{"compound": "RuPSe", "space_group": "No. 14", "system": "at a pressure of 3 GPa", "method": "DFT-r2SCAN", "computed minimum direct energy gap [eV]": 0.997}
{"compound": "Sc2SbS", "space_group": "No. 160", "method": "PET-MAD-S 1.6 (machine-learned potential)", "remark": "without LO-TO splitting", "top zone-centre optical mode [cm-1]": 261}